Calculated properties

According to HSE06 + SOC, AgBi2CuO2Se2 [P-4m2] has a undoped Seebeck coefficient (a, 600 K) of -331 μV/K, a undoped Seebeck coefficient (a, 900 K) of -260 μV/K, a undoped Seebeck coefficient (c, 600 K) of -244 μV/K and a undoped Seebeck coefficient (c, 900 K) of -145 μV/K.

At the r²SCAN level, 2H-CuScO₂ shows a percent change of axes for 1 percent of volume (a) of 0.44 and a percent change of axes for 1 percent of volume (c) of 0.13.